PBEsol+D3(BJ) predicts that In3Al3AsP5 (space group Cm) has a directionally averaged hole effective mass (harmonic mean) of 0.278 m_0.
rev-vdW-DF2 gives In3Ga3S2Se4 (space group Cm) a directionally averaged hole effective mass (harmonic mean) of 0.196 m_0.
LDA (VWN) predicts that CdSnPbCl6 (space group P312) (remark: doubtful) has a directionally averaged hole effective mass (harmonic mean) of 0.744 m_0.
PBE+D4 gives Se (space group P3121) a directionally averaged hole effective mass (harmonic mean) of 0.214 m_0. When it is measured, the hole mass is 1.4 m_e (trigonal, density-of-states).
r2SCAN+rVV10 gives PbSi2Ge2C5 (space group R3m) a directionally averaged hole effective mass (harmonic mean) of 0.481 m_0.
r2SCAN+D3(BJ) gives a nanosheet of Sb4S3Se3 (space group P2/m) (1-layer) a directionally averaged hole effective mass (harmonic mean) of 0.455 m_0.
DFT (PBEsol) gives Sn6SiGeO16 (space group Immm) a directionally averaged hole effective mass (harmonic mean) of 1.513 m_0, a G_VRH of 100.6 GPa, a Young's modulus (Voigt–Reuss–Hill average) of 259.4 GPa, a highest zone-center phonon frequency of the computed cell of 767.7 cm⁻¹ and a ΔE_mix vs. Cmmm Sn3GeO8 and Cmmm Sn3SiO8 of 2.306 meV/atom.
DFT-LDA gives a sheet of α-PtO2 (space group P-3m1) (4 layers) a directionally averaged hole effective mass (harmonic mean) of 1.602 m_0.
DFT (PBEsol) predicts that a nanosheet of WS2 (space group P63/mmc) (1-layer) has a directionally averaged hole effective mass (harmonic mean) of 0.415 m_0.
DFT (PBE) predicts that Sc3InN4 (space group C2/m) has a directionally averaged hole effective mass (harmonic mean) of 0.432 m_0.
DFT-LDA gives Na2TeO3 (space group P-3) a directionally averaged hole effective mass (harmonic mean) of 3.298 m_0.
DFT (PBE) gives Zr4O4Te3S (space group R3) a directionally averaged hole effective mass (harmonic mean) of 0.578 m_0, a G_VRH of 38.36 GPa, a Young's modulus (Voigt–Reuss–Hill average) of 103.2 GPa, a highest zone-center phonon frequency of the computed cell of 444.3 cm⁻¹, a ΔE_mix vs. P213 ZrOS and P213 ZrOTe of 23.52 meV/atom and a ν_H of 0.345.
optB88-vdW gives InGaS3 (space group R3c) (remark: doubtful: the gap is so narrow that the bands may be inverted) a directionally averaged hole effective mass (harmonic mean) of 0.635 m_0.
PBE+D3 gives Ba3Sr2CdO6 (space group Pmmm) (remark: doubtful) a directionally averaged hole effective mass (harmonic mean) of 0.876 m_0.
DFT (PBEsol) predicts that Ga3Al3As5N (space group P31m) has a directionally averaged hole effective mass (harmonic mean) of 0.177 m_0 and a ΔE_mix vs. P3m1 GaAlN2 and P3m1 GaAlAs2 of 48.69 meV/atom.
DFT-LDA gives In4Br3Cl (space group Cm) a directionally averaged hole effective mass (harmonic mean) of 0.371 m_0.